Calculations on I on the Te site in a sheet of WTe2 (substituted fraction x = 1/24) with DFT-PBEsol (remark: doubtful) yield a work function Φ of 3.57 eV.

Calculations on a (11-20) slab of GaAlNAs (No. 160) (3.6 Å thick layer) with PET-OMAD-S (machine-learned potential) yield a surface energy γ of 0.30 J/m^2.

Calculations on WMoTe4 (No. 11) with PBE+D3(BJ) yield an E_form of -0.16 eV atom⁻¹.

Calculations on HfZrTi2NbN5 (No. 44) with DFT-r2SCAN yield a volume of 10.8 A^3/atom.

With DFT-PBEsol, we obtain for Te on the As site in In3NPAs (No. 156) (substituted fraction x = 1/9) a length of lattice vector a of 3.996 angstrom, a c of 9.960 angstrom, an average bond length at the dopant site (4 nearest neighbors) of 2.787 angstrom and a lattice volume change on a per-atom basis of 1.128 %.

With SevenNet-l3i5 (machine-learned potential), we obtain for SrCd2As2 (No. 164) a volume of 26.6 A^3/atom.

With PET-OMat-S (machine-learned potential), we obtain for PtCu4 (R-3m) an E_form of -0.05 eV atom⁻¹.

With DFT-PBE, we obtain for a (100) slab of Na2PdAs2 (No. 63) (12.0 Å thick layer) a surface energy γ of 0.29 J/m^2.

With DFT-PBE, we obtain for neutral Cu at an interstitial site in Si (No. 164) (supercell size: 36 atoms) a max. displacement of host atoms of 0.033 angstrom.

Calculations on InGaSbBi (No. 160) with WC (remark: doubtful: it includes the strain energy of another functional's geometry) yield an E_form of 0.00 eV atom⁻¹.

Calculations on FePtNi2 (No. 47) with DFT-PBEsol yield a density of states N(E) averaged over approximately E_F ± 0.2 eV of 1.058 states/eV per atom, an average band velocity magnitude at E_F of 2.696 10⁵ m/s, a spin polarization near the Fermi level of -54.96 % and a maximum atom-resolved spin moment of 2.811 Bohr magnetons.

With PBE+D3(BJ), we obtain for a sheet of Hf2ZrS6 (C2/m) (2 layers) an energy of cleavage of 0.42 J/m^2.

With DFT-PBEsol, we obtain for SrPd2As2 (No. 129) a volume of 19.5 A^3/atom.

Calculations on a neutral Zn vacancy (site 2 of 4) in MgZn4O5 (R3m) (30-atom cell, from the pure elements) with MACE-MPA-0 (machine-learned potential) yield a formation enthalpy of 4.80 eV.

With DFT (LDA), we obtain for neutral W on the vanadium site in VW2N3 (No. 155) (24-atom supercell, elemental reference states) a formation enthalpy of 2.84 eV.

With r²SCAN+rVV10, we obtain for a sheet of SnGe2S3Se3 (No. 157) (2 ML) (remark: doubtful) an E_vac − E_VBM of 5.89 eV.